Computed values

We ran harmonic transition-state theory on RPBE//rev-vdW-DF2 on the reaction Ir(MeCp)(chd)* + O* → Ir(MeCp)* + cyclo[CH(O)CHCH2CH2CHCH]* on Ir(111) (chd: 1,3-cyclohexadiene) (remark: the path may rise further; only an estimate, as no saddle converged) and found that its log10 of the forward rate constant in site⁻¹ s⁻¹ at 200 °C and unit coverages is 1.8, its log10 of the forward rate constant in site⁻¹ s⁻¹ at 300 °C and unit coverages is 3.9, its log10 of the forward rate constant in site⁻¹ s⁻¹ at 400 °C and unit coverages is 5.3 and its log10 of the reverse rate constant in s⁻¹ at 300 °C, per site at unit coverages is -12.1.